Calculations on the (111) surface of Li2O [Fm-3m] (16.0 Å film) with DFT (PBEsol) yield an electron affinity (EA) of 1.00 eV.